Simulation summary

With vdW-DF3-opt1, we obtain for SnSe3 [P4/mmm, No. 123] (remark: doubtful) a density of states within about 0.2 eV of the Fermi energy of 0.538 states/eV per atom and an avg. Fermi velocity vF of 9.008 10⁵ m/s.

Calculations on TaLi7O6 [R3, No. 146] (+2.4% uniaxial deformation along [0001]) with AM05 yield a volume of 9 Å³/atom.